Calculated properties

rutile TiO2 supercell (16 formula units) with 2 Ga and 1 Mo substituting for Ti atoms, lowest arrangement found, stress-free, space group Fmm2, the ideal rutile cell's axes a ≤ b, single domain at 0 K and fixed strain
functional: LDA
remark: the same calculation in r2SCAN+rVV10 missed its lab check; functionals disagree on whether it's polar; the cell is polar, so this may be a frozen ferroelectric's response; undoped rutile TiO2 comes out much too soft
effective dielectric constant along the c axis over a ±1 MV/cm field range: 185
induced polarization at 1 MV/cm in the stiffer direction along the c axis: 15.44 μC/cm²
volumetric energy density stored at a c-axis bias of 1 MV/cm of the stiffer polarity: 7.12 J/cm³
induced polarization at 1 MV/cm in the softer direction along the c axis: 17.12 μC/cm²
capacitive energy density at a c-axis field of 1 MV/cm (dielectrically softer polarity): 8.08 J/cm³

Ruddlesden-Popper Sr5Ti4O13 with 1 Hf for Ti in 2 formula units, stress-free, space group C2, the ideal Ruddlesden-Popper cell's axes a ≤ b, single domain at 0 K and fixed strain
functional: LDA
remark: the same calculation in r2SCAN+rVV10 missed its lab check; functionals disagree on whether it's polar
b-axis large-signal dielectric constant κ for a ±1 MV/cm field swing: 126
induced dielectric polarization P_ind (E ∥ b, 1 MV/cm): 11.08 μC/cm²
energy-storage density W at E = 1 MV/cm (E ∥ b): 4.57 J/cm³

perovskite cell of 8 SrZrO3 units with co-substitution of 1 Sr by Na and 1 O by F, lowest arrangement found, stress-free, space group Pm, pseudocubic axes a ≤ b ≤ c, single domain at 0 K and fixed strain
functional: LDA
remark: not checked against measurements; the cell is polar, so this may be a frozen ferroelectric's response
effective k value along a over ±1 MV/cm: 32.9
induced dipole moment per unit volume along a at 1 MV/cm (stiffer bias polarity): 2.77 μC/cm²
energy stored per unit volume at 1 MV/cm along a, in the less easily polarised sense: 1.38 J/cm³
induced polarization along the a axis at 1 MV/cm for the softer field polarity: 2.89 μC/cm²
a-axis stored energy density U at 1 MV/cm for the softer polarity: 1.46 J/cm³

perovskite (BaZrO3)_8 cell with 1 H inserted interstitially and Sc occupying 1 of the Zr positions, lowest arrangement found, stress-free, space group Pm, pseudocubic axes a ≤ b ≤ c, single domain at 0 K and fixed strain
functional: r²SCAN+rVV10 with PBEsol's Born charges and ε∞
remark: not checked against measurements
b-axis large-signal dielectric constant κ for a ±1 MV/cm field swing: 45.2
field-induced polarization at 1 MV/cm along the b axis, for the stiffer field polarity: 3.90 μC/cm²
ESD at 1 MV/cm along b (stiffer bias polarity): 1.93 J/cm³
electric-field-induced polarisation under 1 MV/cm in the more polarisable sense of the b axis: 3.93 μC/cm²
ESD at 1 MV/cm along b (softer bias polarity): 1.95 J/cm³

coherent, periodic (111) multilayer of perovskite-phase SrTiO3 and BaZrO3, 1 and 1 cation planes in turn, stress-free, space group P1, pseudocubic axes a ≤ b ≤ c, single domain at 0 K and fixed strain
functional: LDA
remark: the same calculation in r2SCAN+rVV10 missed its lab check; its symmetry isn't settled; omits the quantum motion that keeps real SrTiO3 non-polar
dielectric constant κ normal to the layers, averaged over the field range ±1 MV/cm: 90.1
polarization induced by 1 MV/cm normal to the layers, in the stiffer sense: 7.72 μC/cm²
Wst at 1 MV/cm out of plane, in the stiffer sense: 3.57 J/cm³
polarization response to 1 MV/cm along the superlattice normal, in the softer sense: 8.06 μC/cm²
stored electrical energy per unit volume at 1 MV/cm normal to the layers, in the softer sense: 3.55 J/cm³

Ruddlesden-Popper Sr5Ti4O13 with 2 La for Sr and 2 Al for Ti in 2 formula units, lowest arrangement found, stress-free, space group P-1, the ideal Ruddlesden-Popper cell's axes a ≤ b, single domain at 0 K and fixed strain
functional: PBEsol
remark: the same calculation in r2SCAN+rVV10 missed its lab check; its symmetry isn't settled
effective k value along a over ±1 MV/cm: 70.2
electric-field-induced polarisation in the a direction at 1 MV/cm: 6.13 μC/cm²
volumetric energy density on charging to 1 MV cm⁻¹ along a: 2.99 J/cm³

perovskite BaTiO3 with 4 K at Ba sites and 4 Ta at Ti sites among 8 formula units, one quasi-random cell, stress-free, space group Cc, pseudocubic axes a ≤ b ≤ c, single domain at 0 K and fixed strain
functional: LDA
remark: the same calculation in r2SCAN+rVV10 missed its lab check; the cell is polar, so this may be a frozen ferroelectric's response
effective k value along a over ±1 MV/cm: 92.8
induced dipole moment per unit volume along a at 1 MV/cm (stiffer bias polarity): 7.48 μC/cm²
energy stored per unit volume at 1 MV/cm along a, in the less easily polarised sense: 3.44 J/cm³
induced polarization along the a axis at 1 MV/cm for the softer field polarity: 8.78 μC/cm²
a-axis stored energy density U at 1 MV/cm for the softer polarity: 4.06 J/cm³

perovskite cell of 8 BaTiO3 units with co-substitution of 1 Ba by Sr and 1 Ti by Zr, one quasi-random cell, stress-free, space group R3m, pseudocubic axes a ≤ b ≤ c, single domain at 0 K and fixed strain
functional: LDA
remark: the same calculation in r2SCAN+rVV10 missed its lab check; the field probably drives it into or near another form; the cell is polar, so this may be a frozen ferroelectric's response
effective dielectric constant along the c axis over a ±1 MV/cm field range: 118
induced polarization at 1 MV/cm in the stiffer direction along the c axis: 4.42 μC/cm²
volumetric energy density stored at a c-axis bias of 1 MV/cm of the stiffer polarity: 2.09 J/cm³
induced polarization at 1 MV/cm in the softer direction along the c axis: 16.25 μC/cm²
capacitive energy density at a c-axis field of 1 MV/cm (dielectrically softer polarity): 9.92 J/cm³

(100)-oriented anatase TiO2/HfO2 superlattice, 3 and 1 cation planes in turn, stress-free, space group P21/m, the ideal anatase cell's axes, single domain at 0 K and fixed strain
functional: PBEsol
remark: the same calculation in r2SCAN+rVV10 missed its lab check
dielectric constant κ normal to the layers, averaged over the field range ±1 MV/cm: 94.0
out-of-plane ΔP at E = 1 MV/cm: 8.23 μC/cm²
energy storage density at 1 MV/cm perpendicular to the layers: 3.74 J/cm³

perovskite BaTiO3 with 1 K for Ba and 1 Ta for Ti in 8 formula units, one quasi-random cell, stress-free, space group Cm, pseudocubic axes a ≤ b ≤ c, single domain at 0 K and fixed strain
functional: r²SCAN+rVV10 with PBEsol's Born charges and ε∞
remark: this method missed its lab check; the cell is polar, so this may be a frozen ferroelectric's response
b-axis large-signal dielectric constant κ for a ±1 MV/cm field swing: 56.1
field-induced polarization at 1 MV/cm along the b axis, for the stiffer field polarity: 4.08 μC/cm²
ESD at 1 MV/cm along b (stiffer bias polarity): 1.94 J/cm³
electric-field-induced polarisation under 1 MV/cm in the more polarisable sense of the b axis: 5.68 μC/cm²
ESD at 1 MV/cm along b (softer bias polarity): 3.05 J/cm³

Ruddlesden-Popper Ba4Ti3O10, (001) film at +2% biaxial strain, space group Fmm2, the ideal Ruddlesden-Popper cell's axes a ≤ b, single domain at 0 K and fixed strain
functional: r²SCAN+rVV10 with PBEsol's Born charges and ε∞
remark: this method missed its lab check
out-of-plane differential permittivity averaged over fields from −1 to +1 MV/cm: 28.7
induced out-of-plane polarisation at a field of 1 MV/cm: 2.46 μC/cm²
ESD (1 MV/cm, field normal to film): 1.23 J/cm³

Ruddlesden-Popper Sr4Hf3O10, (001) film at +2% biaxial strain, space group P21/c, the ideal Ruddlesden-Popper cell's axes a ≤ b, single domain at 0 K and fixed strain
functional: PBEsol
remark: not checked against measurements; the Ruddlesden-Popper cell can't hold tilts that may lower it
out-of-plane differential permittivity averaged over fields from −1 to +1 MV/cm: 18.9
induced out-of-plane polarisation at a field of 1 MV/cm: 1.58 μC/cm²
ESD (1 MV/cm, field normal to film): 0.79 J/cm³